First-principles data

crystal, symmetry, system, functional, electronic density of states near the Fermi level (within about 0.4 eV) [states/eV per atom]
Pt3Al, "I4/mcm, tetragonal", "Pd incorporated on the Pt sublattice (site 1 of 2), on 1 of 24 sublattice sites", EV93, 0.520